DFT results

Formula & Case & Method & Remark & Result \\
\hline
gaseous AsCl2Br & name: bromodichloroarsine & ωB97M-V without VV10//ωB97X-D3(BJ) & not checked against measurements & static isotropic electronic polarizability α_iso 12.3 Å^3 \\
SiClN(CH3)2 adsorbed on the Si-terminated NiSi2(111) surface & - & r2SCAN+rVV10//rev-vdW-DF2 & the same calculation in rev-vdW-DF2 missed its lab check & ΔE_form against gas-phase CH4, NH3, SiH4, HCl and H2 -0.16 eV \\